Relaxed structures from a DFT study of S on C's site at the quadruple Shockley stacking fault (4,4) on (0001) in SiC (P63mc); 4H polytype

They can include metastable forms, forms that only their symmetry keeps from distorting, and reference structures, such as a clean host or a free molecule. Many lattices were held, and may come from another functional. Learned potentials proposed many of the starting structures, and made any amorphous part.

A periodic cell with the fault and a point defect at one site (143 C, 1 S and 144 Si atoms), relaxed in r2SCAN:
288
Lattice="9.2277 -5.3276 0 0 10.6552 0 0 0 30.1986" pbc="T T T"
Si 4.622 -2.661 0.007
Si 6.155 0.01 0.019
Si 4.61 2.661 0.002
Si 7.698 2.655 -0.002
Si 0.006 5.332 0.007
Si 3.087 5.325 0.019
Si 6.148 5.338 -0.002
C 4.626 -2.66 1.9
C 7.682 -2.627 1.897
C 3.111 -0.002 1.896
C 6.152 0.021 1.906
C 4.574 2.64 1.87
C 7.714 2.608 1.861
C 1.554 2.694 1.896
C 0.01 5.335 1.9
C 3.095 5.316 1.906
S 9.175 5.297 1.929
C 6.116 5.376 1.861
C 1.567 7.964 1.897
Si 6.155 -3.55 2.531
Si 4.655 -0.888 2.534
Si 7.682 -0.841 2.533
Si 3.079 1.776 2.533
Si 1.559 4.474 2.534
Si 0.004 7.104 2.531
Si 3.113 7.071 2.533
Si 1.751 -1.007 2.612
Si 6.13 1.843 2.571
Si 0.004 2.018 2.612
Si 4.662 4.386 2.571
Si 7.147 4.126 2.761
C 1.562 -0.896 4.441
C 4.619 -0.897 4.419
C 7.694 -0.885 4.419
C 0.006 1.799 4.441
C 3.08 1.777 4.418
C 1.534 4.447 4.419
C 0 7.107 4.417
C 3.081 7.104 4.418
C 6.156 7.1 4.417
C 6.145 1.731 4.451
C 4.572 4.454 4.451
C 7.715 4.453 4.491
Si 6.128 3.537 4.993
Si 7.691 -4.438 5.063
Si 3.102 -1.79 5.07
Si 6.16 -1.774 5.053
Si 1.55 0.894 5.056
Si 4.618 0.873 5.065
Si 7.683 0.885 5.062
Si 0.002 3.58 5.07
Si 3.066 3.561 5.065
Si 1.544 6.22 5.053
Si 4.608 6.209 5.062
Si 0.003 8.878 5.063
C 7.69 -4.434 6.949
C 6.156 -1.774 6.945
C 1.536 0.885 6.943
C 6.142 3.545 6.934
C 1.543 6.216 6.945
C 0.006 8.875 6.949
C 3.082 -1.78 6.953
C 4.607 0.883 6.953
C 7.695 0.889 6.951
C 3.07 3.546 6.953
C 0.001 3.557 6.953
C 4.619 6.217 6.951
Si 9.226 -3.551 7.571
Si 6.154 -3.55 7.574
Si 4.618 -0.888 7.575
Si 7.69 -0.883 7.574
Si 3.074 1.773 7.575
Si 6.15 1.782 7.565
Si 1.541 4.441 7.575
Si 4.62 4.432 7.565
Si 7.679 4.432 7.557
Si 0.004 7.102 7.573
Si 3.081 7.099 7.575
Si 1.539 9.764 7.571
C 7.69 4.439 9.45
C 6.154 -3.551 9.459
C 1.541 -0.888 9.456
C 4.616 -0.89 9.459
C 7.691 -0.888 9.459
C 0.002 1.776 9.456
C 3.076 1.774 9.459
C 6.153 1.774 9.456
C 1.539 4.44 9.459
C 4.614 4.439 9.456
C 0.003 7.103 9.459
C 3.078 7.102 9.459
Si 4.616 -2.665 10.083
Si 7.691 -2.664 10.082
Si 3.078 -0.001 10.083
Si 6.153 0.001 10.082
Si 1.539 2.664 10.082
Si 4.616 2.663 10.08
Si 7.69 2.664 10.078
Si 0.002 5.328 10.083
Si 3.079 5.326 10.082
Si 6.153 5.326 10.078
Si 1.54 7.991 10.082
Si -0.001 10.654 10.077
C 4.616 -2.665 11.969
C 7.692 -2.664 11.968
C 0.002 -0.001 11.966
C 3.078 -0.001 11.969
C 6.154 -0.001 11.969
C 1.539 2.664 11.968
C 4.615 2.663 11.968
C 7.692 2.664 11.966
C 0.002 5.327 11.969
C 3.078 5.327 11.969
C 6.154 5.327 11.966
C 1.54 7.991 11.968
Si 7.691 -4.44 12.59
Si 3.078 -1.776 12.592
Si 6.154 -1.776 12.592
Si 1.539 0.887 12.591
Si 4.616 0.888 12.592
Si 7.691 0.888 12.591
Si 0.002 3.552 12.592
Si 3.078 3.551 12.592
Si 6.154 3.551 12.59
Si 1.54 6.215 12.592
Si 4.616 6.215 12.591
Si 0.001 8.879 12.59
C 7.692 -4.44 14.477
C 3.078 -1.776 14.478
C 6.154 -1.776 14.478
C 1.54 0.887 14.477
C 4.616 0.888 14.478
C 7.692 0.888 14.478
C 0.002 3.552 14.478
C 3.078 3.551 14.478
C 6.154 3.551 14.477
C 1.54 6.216 14.478
C 4.616 6.215 14.478
C 0.002 8.879 14.477
Si 6.154 -3.552 15.106
Si 1.54 -0.888 15.106
Si 4.616 -0.888 15.106
Si 7.692 -0.888 15.106
Si 0.002 1.776 15.106
Si 3.078 1.775 15.106
Si 6.154 1.776 15.106
Si 1.54 4.44 15.106
Si 4.616 4.439 15.106
Si 7.692 4.439 15.106
Si 0.002 7.104 15.106
Si 3.078 7.103 15.106
C 6.154 -3.552 16.998
C 1.54 -0.888 16.998
C 4.616 -0.888 16.998
C 7.692 -0.888 16.998
C 0.002 1.776 16.998
C 3.078 1.776 16.998
C 6.154 1.776 16.998
C 1.54 4.439 16.998
C 4.616 4.439 16.998
C 7.692 4.439 16.998
C 0.002 7.103 16.998
C 3.078 7.103 16.998
Si 7.692 -4.44 17.62
Si 3.078 -1.776 17.62
Si 6.154 -1.776 17.62
Si 1.54 0.888 17.62
Si 4.616 0.888 17.62
Si 7.692 0.888 17.62
Si 0.002 3.552 17.62
Si 3.078 3.551 17.62
Si 6.154 3.552 17.62
Si 1.54 6.215 17.62
Si 4.616 6.215 17.62
Si 0.002 8.879 17.62
C 7.692 -4.44 19.507
C 3.078 -1.776 19.506
C 6.154 -1.776 19.506
C 1.54 0.888 19.506
C 4.616 0.888 19.506
C 7.692 0.888 19.506
C 0.002 3.552 19.506
C 3.078 3.552 19.506
C 6.154 3.552 19.507
C 1.54 6.215 19.506
C 4.616 6.215 19.506
C 0.002 8.879 19.506
Si 4.616 -2.664 20.13
Si 7.692 -2.664 20.131
Si 0.002 0 20.131
Si 3.078 0 20.13
Si 6.154 0 20.13
Si 1.54 2.664 20.13
Si 4.616 2.664 20.131
Si 7.692 2.664 20.131
Si 0.002 5.328 20.131
Si 3.078 5.328 20.13
Si 6.154 5.328 20.131
Si 1.54 7.991 20.131
C 4.616 -2.664 22.018
C 7.691 -2.664 22.018
C 0.002 0 22.018
C 3.078 0 22.018
C 6.154 0 22.017
C 1.54 2.664 22.018
C 4.616 2.664 22.018
C 7.692 2.663 22.018
C 0.002 5.327 22.018
C 3.078 5.328 22.017
C 6.154 5.328 22.018
C 1.54 7.991 22.018
Si 6.153 -3.551 22.641
Si 1.541 -0.888 22.64
Si 4.616 -0.888 22.641
Si 7.692 -0.887 22.641
Si 0.002 1.777 22.64
Si 3.079 1.776 22.641
Si 6.154 1.775 22.641
Si 1.54 4.44 22.641
Si 4.615 4.44 22.641
Si 7.692 4.439 22.641
Si 0.002 7.103 22.641
Si 3.078 7.103 22.641
C 6.153 -3.55 24.528
C 1.542 -0.888 24.528
C 4.617 -0.887 24.528
C 7.692 -0.886 24.527
C 0.002 1.779 24.527
C 3.079 1.777 24.528
C 6.154 1.775 24.528
C 1.541 4.441 24.527
C 4.615 4.441 24.528
C 7.691 4.44 24.528
C 0.003 7.103 24.528
C 3.079 7.103 24.528
Si 7.691 -4.438 25.152
Si 3.083 -1.778 25.154
Si 6.155 -1.773 25.158
Si 1.541 0.889 25.151
Si 4.616 0.888 25.159
Si 7.692 0.889 25.159
Si 0.003 3.557 25.153
Si 3.078 3.553 25.159
Si 6.15 3.55 25.153
Si 1.542 6.216 25.158
Si 4.616 6.216 25.159
Si 0.003 8.878 25.152
C 7.691 -4.437 27.044
C 3.088 -1.78 27.046
C 1.539 0.888 27.044
C 6.146 3.548 27.042
C 0.003 3.564 27.046
C 0.003 8.879 27.044
C 6.157 -1.771 27.051
C 4.615 0.888 27.052
C 7.692 0.891 27.052
C 3.077 3.552 27.052
C 1.545 6.217 27.051
C 4.619 6.216 27.052
Si 1.553 -0.895 27.645
Si 0.002 1.792 27.645
Si 7.679 4.433 27.646
Si 6.154 -3.546 27.673
Si 4.621 -0.886 27.68
Si 7.691 -0.881 27.68
Si 3.077 1.776 27.673
Si 6.152 1.775 27.679
Si 1.544 4.444 27.679
Si 4.614 4.44 27.679
Si 0.006 7.102 27.673
Si 3.083 7.101 27.68
C 1.558 -0.897 29.54
C 0.002 1.797 29.54
C 7.679 4.433 29.533
C 6.158 -3.544 29.557
C 4.62 -0.886 29.567
C 7.694 -0.88 29.568
C 3.072 1.773 29.558
C 6.153 1.78 29.561
C 1.543 4.444 29.567
C 4.618 4.438 29.561
C 0.01 7.104 29.557
C 3.085 7.103 29.568
Si 0.004 0.002 29.969
Si 7.685 -2.65 30.195
Si 3.089 0.003 30.196
Si 1.548 2.674 30.196
Si 1.548 7.98 30.195

A periodic cell with the fault and a point defect at one site (143 C, 1 S and 144 Si atoms), relaxed in r2SCAN:
288
Lattice="9.2277 -5.3276 0 0 10.6552 0 0 0 30.1986" pbc="T T T"
Si 7.679 -2.666 0
Si 3.09 -0.003 -0.001
Si 6.159 -0.008 0.021
Si 1.549 2.662 0
Si 4.613 2.656 0.009
Si 7.686 2.65 -0.001
Si 0 5.332 0.004
Si 3.069 5.32 0.021
Si 6.138 5.325 -0.001
Si 1.542 7.978 -0.001
Si 4.615 7.984 0.009
C 7.63 -2.657 1.863
C 3.113 -0.011 1.899
C 6.171 -0.011 1.908
S 0.001 0.061 1.932
C 7.672 2.635 1.899
C 1.598 2.67 1.863
C 4.612 2.651 1.902
C 3.056 5.316 1.908
C 6.115 5.317 1.899
C 0 5.373 1.873
C 1.557 7.962 1.899
C 4.616 7.979 1.902
Si 4.659 -0.904 2.535
Si 6.133 1.74 2.536
Si 3.077 1.772 2.533
Si 4.569 4.424 2.535
Si 0 7.1 2.535
Si 3.096 7.068 2.536
Si 6.151 7.1 2.533
Si 7.758 -0.902 2.573
Si 7.48 4.315 2.615
Si 1.47 4.425 2.573
Si 1.748 9.642 2.615
Si 0 2.4 2.762
C 6.156 -3.553 4.419
C 4.616 -0.893 4.421
C 3.072 1.775 4.419
C 6.143 1.776 4.421
C 4.613 4.435 4.421
C 7.672 4.423 4.444
C 0 7.101 4.421
C 3.086 7.104 4.421
C 1.556 9.75 4.444
C 7.656 -0.86 4.453
C 0.001 1.747 4.492
C 1.573 4.468 4.454
Si 0.001 3.58 4.996
Si 3.101 -1.791 5.072
Si 6.154 -1.768 5.064
Si 1.54 0.885 5.065
Si 4.613 0.882 5.055
Si 7.676 0.892 5.067
Si 6.127 3.536 5.072
Si 3.075 3.56 5.064
Si 1.552 6.219 5.067
Si 4.616 6.209 5.055
Si 7.688 6.213 5.065
Si 0.001 8.867 5.058
C 4.616 0.884 6.947
C 0 3.563 6.936
C 4.613 6.212 6.947
C 0 8.883 6.945
C 3.082 -1.779 6.955
C 6.152 -1.781 6.954
C 1.544 0.885 6.951
C 7.691 0.897 6.955
C 3.077 3.547 6.954
C 6.147 3.548 6.955
C 1.538 6.224 6.955
C 7.684 6.213 6.951
Si 1.54 -0.887 7.573
Si 4.619 -0.89 7.577
Si 7.698 -0.889 7.567
Si 0.001 1.789 7.559
Si 3.078 1.774 7.576
Si 6.152 1.773 7.577
Si 1.53 4.439 7.567
Si 4.609 4.438 7.577
Si 7.688 4.441 7.573
Si 0.001 7.107 7.577
Si 3.077 7.1 7.577
Si 6.15 7.101 7.576
C 1.539 -0.889 9.458
C 4.615 -0.888 9.461
C 7.689 -0.887 9.457
C 0.001 1.777 9.452
C 3.077 1.774 9.461
C 6.151 1.775 9.461
C 1.539 4.441 9.457
C 4.614 4.439 9.461
C 7.69 4.438 9.458
C 0 7.105 9.462
C 3.078 7.103 9.461
C 6.151 7.102 9.461
Si 4.615 -2.665 10.085
Si 7.691 -2.663 10.08
Si 0 0.002 10.079
Si 3.077 -0.001 10.084
Si 6.153 -0.001 10.084
Si 1.537 2.664 10.08
Si 4.614 2.663 10.085
Si 7.69 2.663 10.084
Si 0 5.326 10.082
Si 3.075 5.326 10.084
Si 6.152 5.327 10.084
Si 1.539 7.991 10.084
C 4.614 -2.664 11.971
C 7.69 -2.664 11.968
C 0 0 11.967
C 3.076 -0.001 11.97
C 6.152 -0.001 11.971
C 1.538 2.663 11.968
C 4.614 2.663 11.971
C 7.69 2.663 11.97
C 0 5.327 11.969
C 3.076 5.327 11.971
C 6.152 5.327 11.97
C 1.538 7.991 11.97
Si 7.69 -4.44 12.592
Si 3.076 -1.777 12.594
Si 6.153 -1.777 12.593
Si 1.538 0.888 12.592
Si 4.614 0.887 12.593
Si 7.69 0.887 12.593
Si 0 3.551 12.592
Si 3.076 3.551 12.593
Si 6.152 3.551 12.594
Si 1.538 6.215 12.593
Si 4.614 6.215 12.593
Si 0 8.879 12.592
C 7.69 -4.44 14.478
C 3.076 -1.777 14.48
C 6.152 -1.777 14.479
C 1.538 0.887 14.479
C 4.614 0.887 14.479
C 7.69 0.887 14.479
C 0 3.551 14.478
C 3.076 3.551 14.479
C 6.152 3.551 14.48
C 1.538 6.215 14.479
C 4.614 6.215 14.48
C 0 8.879 14.479
Si 6.152 -3.553 15.107
Si 1.538 -0.889 15.107
Si 4.614 -0.889 15.108
Si 7.69 -0.889 15.108
Si 0 1.775 15.107
Si 3.076 1.775 15.107
Si 6.152 1.775 15.108
Si 1.538 4.439 15.107
Si 4.614 4.439 15.108
Si 7.69 4.439 15.107
Si 0 7.103 15.107
Si 3.076 7.103 15.108
C 6.153 -3.553 16.999
C 1.538 -0.889 17
C 4.614 -0.889 17
C 7.69 -0.889 17
C 0.001 1.775 16.999
C 3.076 1.775 17
C 6.152 1.775 17
C 1.538 4.438 16.999
C 4.614 4.438 17
C 7.69 4.439 16.999
C 0.001 7.102 17
C 3.076 7.102 17
Si 7.69 -4.441 17.621
Si 3.076 -1.777 17.621
Si 6.152 -1.777 17.621
Si 1.538 0.887 17.621
Si 4.614 0.887 17.621
Si 7.69 0.887 17.621
Si 0.001 3.55 17.622
Si 3.076 3.551 17.621
Si 6.153 3.551 17.621
Si 1.538 6.214 17.621
Si 4.615 6.214 17.621
Si 0.001 8.878 17.621
C 6.153 -1.778 19.508
C 1.539 0.886 19.508
C 4.614 0.886 19.507
C 7.69 0.886 19.508
C 0.001 3.55 19.508
C 3.077 3.55 19.508
C 6.153 3.55 19.508
C 1.539 6.214 19.508
C 4.615 6.214 19.508
C 7.691 6.214 19.508
C 0.001 8.877 19.508
C 3.076 8.877 19.508
Si 7.69 -2.666 20.132
Si 3.077 -0.002 20.132
Si 6.152 -0.002 20.131
Si 1.539 2.662 20.132
Si 4.615 2.662 20.132
Si 7.69 2.662 20.132
Si 0.001 5.326 20.132
Si 3.077 5.326 20.132
Si 6.153 5.326 20.132
Si 1.539 7.989 20.132
Si 4.615 7.989 20.132
Si 0.001 10.653 20.132
C 7.69 -2.666 22.019
C 3.077 -0.002 22.019
C 6.152 -0.003 22.018
C 1.539 2.662 22.019
C 4.615 2.662 22.019
C 7.69 2.661 22.019
C 0.001 5.325 22.019
C 3.077 5.325 22.018
C 6.152 5.325 22.019
C 1.538 7.989 22.019
C 4.614 7.989 22.019
C 0.001 10.653 22.02
Si 4.615 -0.89 22.642
Si 7.69 -0.89 22.643
Si 0.001 1.774 22.642
Si 3.078 1.774 22.643
Si 6.152 1.773 22.642
Si 1.539 4.438 22.643
Si 4.614 4.437 22.642
Si 7.69 4.437 22.642
Si 0.001 7.1 22.642
Si 3.076 7.1 22.642
Si 6.151 7.101 22.642
Si 1.539 9.764 22.642
C 4.616 -0.891 24.529
C 7.689 -0.89 24.529
C 0.001 1.774 24.529
C 3.078 1.773 24.529
C 6.152 1.772 24.529
C 1.539 4.438 24.529
C 4.613 4.437 24.529
C 7.688 4.436 24.529
C 0 7.1 24.529
C 3.076 7.099 24.529
C 6.151 7.101 24.529
C 1.54 9.764 24.529
Si 6.153 -1.779 25.161
Si 1.541 0.886 25.154
Si 4.615 0.883 25.16
Si 7.69 0.885 25.161
Si 3.076 3.549 25.161
Si 6.148 3.546 25.155
Si 0 3.553 25.154
Si 1.539 6.213 25.161
Si 4.613 6.211 25.16
Si 7.688 6.213 25.154
Si 0 8.876 25.153
Si 3.081 8.874 25.155
C 1.54 0.885 27.046
C 6.143 3.543 27.047
C 0 3.558 27.044
C 7.688 6.212 27.046
C 0 8.878 27.045
C 3.085 8.871 27.047
C 6.154 -1.78 27.054
C 4.616 0.881 27.052
C 7.69 0.887 27.054
C 3.074 3.548 27.054
C 1.538 6.215 27.054
C 4.613 6.209 27.052
Si 0 1.788 27.648
Si 7.676 4.429 27.647
Si 1.552 9.757 27.647
Si 4.619 -0.893 27.682
Si 7.69 -0.889 27.68
Si 3.08 1.771 27.675
Si 6.151 1.768 27.681
Si 1.538 4.439 27.681
Si 4.609 4.435 27.682
Si 0 7.102 27.674
Si 3.078 7.096 27.681
Si 6.148 7.099 27.674
C 0 1.788 29.535
C 7.673 4.427 29.542
C 1.556 9.755 29.542
C 4.619 -0.895 29.569
C 7.693 -0.891 29.563
C 3.08 1.768 29.559
C 6.151 1.769 29.569
C 1.535 4.437 29.563
C 4.609 4.432 29.57
C 0 7.108 29.56
C 3.077 7.097 29.569
C 6.148 7.095 29.559
Si 0 10.651 29.972
